Compound & Space group & Theory & Result \\
\hline
Hg2Pb5S6Se & Imm2, No. 44 & GW (G0W0 from r²SCAN) & calculated energy gap 0.95 eV \\
La3Y3Zn3AlGa2 & Imm2 & PBEsol & vL (polycrystal) 4.188 km/s; transverse sound velocity vt of the polycrystalline aggregate 2.363 km/s; Debye temperature derived from elastic moduli 271.5 K \\